First-principles data

| Crystal | System | Functional | Remark | Result |
|---|---|---|---|---|
| pristine Cu(111) | reaction CoCp(CO)2 → Co(C5H5)(CO)* + CO* (CoCp(CO)2 = dicarbonyl(cyclopentadienyl)cobalt) at a full inhibitor layer of acetylacetone (enol) (bound by Hacac → C5H7O2* + ½ H2; 2.7 per nm²), less one molecule per cell,, at a gas pressure of 10 Pa, in a 1.48 nm² simulation cell | transition-state theory on r2SCAN+rVV10 | not checked against measurements; an unconfirmed saddle; the inhibitors move aside, over an unknown barrier; with estimated vibrations | Arrhenius activation energy for reaction from the adsorbed state (250 °C) 0.27 eV; log10 of the prefactor of the reaction from the adsorbed state in s⁻¹ at 250 °C 13.1; log10 of the rate constant from the adsorbed state in s⁻¹ at 250 °C 10.4; log10 k<sub>r</sub> (reverse reaction, k<sub>r</sub> in s⁻¹) at 250 °C 8.4; log10 of the one-way (forward) rate per site in s⁻¹ at 250 °C, with no reverse reaction 4.2 |
| amorphous HfO<sub>2</sub> with 6.7 OH/nm² | (cyclopentadienyl)tris(dimethylamido)hafnium adsorbed on a full inhibitor layer of trimethoxy(phenyl)silane (bound by SiPh(OMe)3 + H* → SiC8H11O2* + CH4O; 2.5 per nm²), at a gas pressure of 10 Pa, in a 1.19 nm² simulation cell | transition-state theory on r2SCAN+rVV10 | not checked against measurements; one patch of a glass that a learned potential made; with estimated vibrations | log10 of the equilibrium site occupancy (fraction of sites) by the intact molecule at 250 °C, neglecting reactions -8.5 |